GGA-PBEsol run on BaNbO3 in Pm-3m, at 12 GPa finished: ν (Hill average) = 0.292, longitudinal wave speed cL in a polycrystal = 7.373 km s⁻¹, transverse sound velocity vt of the polycrystalline aggregate = 3.995 km s⁻¹, ΘD (elastic) = 568.0 K
GGA-PBEsol run on cubic Zn7W in Fm-3m finished: ν (Hill average) = 0.313, longitudinal wave speed cL in a polycrystal = 4.589 km s⁻¹, transverse sound velocity vt of the polycrystalline aggregate = 2.393 km s⁻¹, ΘD (elastic) = 329.9 K